## diffusion of Si along the coincidence interface between Ir(111) and Ti-terminated TiN(111), 16:13 surface unit cells, twist angle 13.9°, in-plane strain in TiN of 0.8% and 0.8%
PBEsol results
remark: the same calculation in r2SCAN missed its lab check; an idealized interface; metastable, as the host can rebuild around the defect
relative energy of the substitutional Si–vacancy pair on Ir sites, referenced to the most stable Si state there: 1.31 eV